{"compound": "OsAl3", "space_group": "P42/mnm, #136", "method": "hybrid DFT (HSE06)", "lattice thermal conductivity along a at 300 K by the Boltzmann equation in HSE06 [W/(m K)]": 12.26, "lattice thermal conductivity along b at 300 K by the Boltzmann equation in HSE06 [W/(m K)]": 12.26, "lattice thermal conductivity along c at 300 K by the Boltzmann equation in HSE06 [W/(m K)]": 9.35, "free path beyond which half of the heat is carried at 300 K by the Boltzmann equation in HSE06 [nm]": 88.9, "mean lattice thermal conductivity with one isotope of each element at 300 K by the Boltzmann equation in HSE06 [W/(m K)]": 11.36, "share of the heat-carrying phonons' scattering that is by four-phonon collisions at 300 K by the Boltzmann equation in HSE06 [%]": 3.2}
{"compound": "Ba3GaN3", "space_group": "P63/m, #176", "method": "hybrid DFT (HSE06)", "lattice thermal conductivity along a at 300 K by the Boltzmann equation in HSE06 [W/(m K)]": 1.71, "lattice thermal conductivity along b at 300 K by the Boltzmann equation in HSE06 [W/(m K)]": 1.71, "lattice thermal conductivity along c at 300 K by the Boltzmann equation in HSE06 [W/(m K)]": 3.19, "free path beyond which half of the heat is carried at 300 K by the Boltzmann equation in HSE06 [nm]": 20.9, "mean lattice thermal conductivity with one isotope of each element at 300 K by the Boltzmann equation in HSE06 [W/(m K)]": 2.21, "share of the heat-carrying phonons' scattering that is by four-phonon collisions at 300 K by the Boltzmann equation in HSE06 [%]": 10.7}
{"compound": "Na2ZnO2", "space_group": "P21/c, #14", "method": "hybrid DFT (HSE06)", "lattice thermal conductivity along a at 300 K by the Boltzmann equation in HSE06 [W/(m K)]": 2.64, "lattice thermal conductivity along b at 300 K by the Boltzmann equation in HSE06 [W/(m K)]": 3.26, "lattice thermal conductivity along c at 300 K by the Boltzmann equation in HSE06 [W/(m K)]": 2.77, "free path beyond which half of the heat is carried at 300 K by the Boltzmann equation in HSE06 [nm]": 16.1, "mean lattice thermal conductivity with one isotope of each element at 300 K by the Boltzmann equation in HSE06 [W/(m K)]": 2.90, "share of the heat-carrying phonons' scattering that is by four-phonon collisions at 300 K by the Boltzmann equation in HSE06 [%]": 11.8}
{"compound": "Cd4OSe3", "space_group": "P-43m, #215", "method": "hybrid DFT (HSE06)", "lattice thermal conductivity along a at 300 K by the Boltzmann equation in HSE06 [W/(m K)]": 3.35, "lattice thermal conductivity along b at 300 K by the Boltzmann equation in HSE06 [W/(m K)]": 3.35, "lattice thermal conductivity along c at 300 K by the Boltzmann equation in HSE06 [W/(m K)]": 3.35, "free path beyond which half of the heat is carried at 300 K by the Boltzmann equation in HSE06 [nm]": 60.3, "mean lattice thermal conductivity with one isotope of each element at 300 K by the Boltzmann equation in HSE06 [W/(m K)]": 3.38, "share of the heat-carrying phonons' scattering that is by four-phonon collisions at 300 K by the Boltzmann equation in HSE06 [%]": 20.6}
{"compound": "Cd2SnSiN4", "space_group": "Pmn21, #31", "method": "hybrid DFT (HSE06)", "lattice thermal conductivity along a at 300 K by the Boltzmann equation in HSE06 [W/(m K)]": 25.09, "lattice thermal conductivity along b at 300 K by the Boltzmann equation in HSE06 [W/(m K)]": 19.54, "lattice thermal conductivity along c at 300 K by the Boltzmann equation in HSE06 [W/(m K)]": 23.49, "free path beyond which half of the heat is carried at 300 K by the Boltzmann equation in HSE06 [nm]": 264.6, "mean lattice thermal conductivity with one isotope of each element at 300 K by the Boltzmann equation in HSE06 [W/(m K)]": 24.03, "share of the heat-carrying phonons' scattering that is by four-phonon collisions at 300 K by the Boltzmann equation in HSE06 [%]": 4.3}
{"compound": "MgHg4S5", "space_group": "I-4m2", "method": "hybrid DFT (HSE06)", "lattice thermal conductivity along a at 300 K by the Boltzmann equation in HSE06 [W/(m K)]": 1.85, "lattice thermal conductivity along b at 300 K by the Boltzmann equation in HSE06 [W/(m K)]": 1.85, "lattice thermal conductivity along c at 300 K by the Boltzmann equation in HSE06 [W/(m K)]": 1.27, "free path beyond which half of the heat is carried at 300 K by the Boltzmann equation in HSE06 [nm]": 18.3, "mean lattice thermal conductivity with one isotope of each element at 300 K by the Boltzmann equation in HSE06 [W/(m K)]": 1.68, "share of the heat-carrying phonons' scattering that is by four-phonon collisions in HSE06 at 300 K [%]": 31.1}
{"compound": "Li2MgGeS4", "space_group": "I-4, #82", "method": "hybrid DFT (HSE06)", "lattice thermal conductivity along a at 300 K by the Boltzmann equation in HSE06 [W/(m K)]": 9.91, "lattice thermal conductivity along b at 300 K by the Boltzmann equation in HSE06 [W/(m K)]": 9.91, "lattice thermal conductivity along c at 300 K by the Boltzmann equation in HSE06 [W/(m K)]": 12.34, "free path beyond which half of the heat is carried at 300 K by the Boltzmann equation in HSE06 [nm]": 79.7, "mean lattice thermal conductivity with one isotope of each element at 300 K by the Boltzmann equation in HSE06 [W/(m K)]": 11.03, "share of the heat-carrying phonons' scattering that is by four-phonon collisions at 300 K by the Boltzmann equation in HSE06 [%]": 11.0}
{"compound": "CuGa2AsSe2", "space_group": "I-4m2, #119", "method": "hybrid DFT (HSE06)", "lattice thermal conductivity along a at 300 K by the Boltzmann equation in HSE06 [W/(m K)]": 9.75, "lattice thermal conductivity along b at 300 K by the Boltzmann equation in HSE06 [W/(m K)]": 9.75, "lattice thermal conductivity along c at 300 K by the Boltzmann equation in HSE06 [W/(m K)]": 6.22, "free path beyond which half of the heat is carried at 300 K by the Boltzmann equation in HSE06 [nm]": 119.3, "mean lattice thermal conductivity with one isotope of each element at 300 K by the Boltzmann equation in HSE06 [W/(m K)]": 8.68, "share of the heat-carrying phonons' scattering that is by four-phonon collisions at 300 K by the Boltzmann equation in HSE06 [%]": 13.0}
{"compound": "CuMg2AlSe4", "space_group": "I-42m, #121", "method": "hybrid DFT (HSE06)", "lattice thermal conductivity along a at 300 K by the Boltzmann equation in HSE06 [W/(m K)]": 4.82, "lattice thermal conductivity along b at 300 K by the Boltzmann equation in HSE06 [W/(m K)]": 4.82, "lattice thermal conductivity along c at 300 K by the Boltzmann equation in HSE06 [W/(m K)]": 5.18, "free path beyond which half of the heat is carried at 300 K by the Boltzmann equation in HSE06 [nm]": 89.1, "mean lattice thermal conductivity with one isotope of each element at 300 K by the Boltzmann equation in HSE06 [W/(m K)]": 5.02, "share of the heat-carrying phonons' scattering that is by four-phonon collisions at 300 K by the Boltzmann equation in HSE06 [%]": 16.4}
{"compound": "Hf(SO4)2", "space_group": "Pnma", "method": "hybrid DFT (HSE06)", "lattice thermal conductivity along a at 300 K by the Boltzmann equation in HSE06 [W/(m K)]": 1.13, "lattice thermal conductivity along b at 300 K by the Boltzmann equation in HSE06 [W/(m K)]": 1.57, "lattice thermal conductivity along c at 300 K by the Boltzmann equation in HSE06 [W/(m K)]": 1.20, "free path beyond which half of the heat is carried at 300 K by the Boltzmann equation in HSE06 [nm]": 9.1, "mean lattice thermal conductivity with one isotope of each element at 300 K by the Boltzmann equation in HSE06 [W/(m K)]": 1.31, "share of the heat-carrying phonons' scattering that is by four-phonon collisions at 300 K by the Boltzmann equation in HSE06 [%]": 29.7}
{"compound": "gadolinium oxyorthosilicate (Gd2SiO5)", "space_group": "P21/c, #14", "method": "hybrid DFT (HSE06)", "remark": "without scattering by spins", "lattice thermal conductivity along a at 300 K by the Boltzmann equation in HSE06 [W/(m K)]": 2.07, "lattice thermal conductivity along b at 300 K by the Boltzmann equation in HSE06 [W/(m K)]": 1.87, "lattice thermal conductivity along c at 300 K by the Boltzmann equation in HSE06 [W/(m K)]": 2.21, "mean lattice thermal conductivity with one isotope of each element at 300 K by the Boltzmann equation in HSE06 [W/(m K)]": 2.07, "lattice thermal conductivity in its best direction at 300 K by the Boltzmann equation in HSE06 [W/(m K)]": 2.25, "measured": "thermal conductivity = 3 W/(m K) (monoclinic P, single crystal)"}
{"compound": "ordered Mg0.5Cd0.5Te", "space_group": "P-4m2, #115", "method": "hybrid DFT (HSE06)", "lattice thermal conductivity along a at 300 K by the Boltzmann equation in HSE06 [W/(m K)]": 6.68, "lattice thermal conductivity along b at 300 K by the Boltzmann equation in HSE06 [W/(m K)]": 6.68, "lattice thermal conductivity along c at 300 K by the Boltzmann equation in HSE06 [W/(m K)]": 5.69, "free path beyond which half of the heat is carried at 300 K by the Boltzmann equation in HSE06 [nm]": 110.5, "mean lattice thermal conductivity with one isotope of each element at 300 K by the Boltzmann equation in HSE06 [W/(m K)]": 6.52, "share of the heat-carrying phonons' scattering that is by four-phonon collisions at 300 K by the Boltzmann equation in HSE06 [%]": 20.5}